DFT results

According to r²SCAN+rVV10, the (10-11) Al2 Sc1 Si2 surface (P-3m1) (t_film = 9.3 Å) (remark: doubtful: it includes the strain energy of another functional's geometry) has a surface energy γ of 1.05 J/m².
According to HSE06, the (101) Ir1 Nb5 Rh4 surface (P4/mmm) (t_film = 8.4 Å) (remark: doubtful: it includes the strain energy of another functional's geometry) has a surface energy γ of 2.69 J/m².
At the r²SCAN level, the (10-10) Br3 Cs1 Mn1 surface (P63/mmc) (t_film = 6.5 Å) (remark: not the ground state) shows a surface energy γ of 0.11 J/m².
According to r²SCAN, the (11-20) Cr1 F6 Mg1 surface (P312) (t_film = 12.0 Å) has a surface energy γ of 0.98 J/m².
According to r²SCAN+SOC, the (101) Al5 Cu1 Ru4 surface (P4/m) (t_film = 11.0 Å) (remark: doubtful: it includes the strain energy of another functional's geometry) has a surface energy γ of 2.76 J/m².
According to r²SCAN, the (11-20) surface of TiCuAl (P-6m2) (10.5 Å film) has a surface energy γ of 2.01 J/m².
According to vdW-DF-cx, the (101) Al1 Sb2 Ti5 surface (I4/mcm) (t_film = 11.5 Å) (remark: doubtful: it includes the strain energy of another functional's geometry) has a surface energy γ of 1.94 J/m².
At the GGA-PBEsol level, the (10-10) Hf3 N1 surface (R-3c) (t_film = 8.0 Å) shows a surface energy γ of 2.40 J/m².
According to HISS, the (100) Ca1 Co2 P2 surface (P4/nmm) (t_film = 11.5 Å) (remark: doubtful: it includes the strain energy of another functional's geometry) has a surface energy γ of 1.19 J/m².
According to GGA-PBEsol, the (100) surface of AlAsO4 (Cmmm) (6.0 Å film) has a surface energy γ of 1.99 J/m².
At the SevenNet-l3i5 (machine-learned potential) level, the (100) Co2 Pt1 W1 surface (I-4m2) (t_film = 7.3 Å) shows a surface energy γ of 2.53 J/m².
At the optPBE-vdW level, the (100) surface of LaVNiP2 (I-4m2) (7.6 Å film) (remark: doubtful: it includes the strain energy of another functional's geometry) shows a surface energy γ of 1.33 J/m².